Computed values

The reaction O-H* + Ru(C6H6)(chd) → O-Ru(C6H6)(chd·H)* (Ru(C6H6)(chd) = (benzene)(1,3-cyclohexadiene)ruthenium) on SiOCH model surface of methylated a-SiO2 (2.8 Si-CH3/nm², 1.4 OH/nm²) (cell footprint 1.45 nm², gas pressure set to 10 Pa) was studied in transition-state theory on rev-vdW-DF2//r2SCAN+rVV10 (remark: this method missed its lab check on sticking probabilities; a lower path may exist; one patch of a glass that a learned potential made; the product can fall back, so it assumes a further step that takes 1 s; the slab may have a lower form), where its log10 of the net rate per site in s⁻¹ at 150 °C, ignoring competing reactions equals -10.2, its log10 of the net rate per site in s⁻¹ at 250 °C, ignoring competing reactions equals -11.3, its log10 of the net rate per site in s⁻¹ at 350 °C, ignoring competing reactions equals -12.0 and its log10 of the net rate per site in s⁻¹ at 450 °C, ignoring competing reactions equals -12.5.